Simulation summary

Task: estimate the G0W0@ωB97X-D3(BJ)//ωB97X-D3(BJ) result for gaseous Si(SiMe3)Cl3 (name: trichloro(trimethylsilyl)silane) (remark: not checked against measurements).
Answer: EB of occupied level 12 (numbered from the HOMO, degenerate levels grouped) 22.4 eV, EB of occupied level 13 (numbered from the HOMO, degenerate levels grouped) 23.3 eV, EB of occupied level 14 (numbered from the HOMO, degenerate levels grouped) 25.1 eV and EB of occupied level 15 (numbered from the HOMO, degenerate levels grouped) 26.1 eV

Q: What does G0W0@ωB97X-D3(BJ)//ωB97X-D3(BJ) give for gaseous SiMe3(tBu) (name: (tert-butyl)trimethylsilane) (remark: not checked against measurements)?
A: The EB of occupied level 12 (numbered from the HOMO, degenerate levels grouped) is 22.0 eV, the EB of occupied level 13 (numbered from the HOMO, degenerate levels grouped) is 22.8 eV and the EB of occupied level 14 (numbered from the HOMO, degenerate levels grouped) is 25.1 eV.